the zinc blende Si0.5Ge0.5 (110) surface (13.9 Å thick hydrogen-passivated film) was studied in PBE, where its distance between the film's outermost nuclei other than H equals 11.83 Å and its shortest distance between two atoms other than H equals 2.410 Å.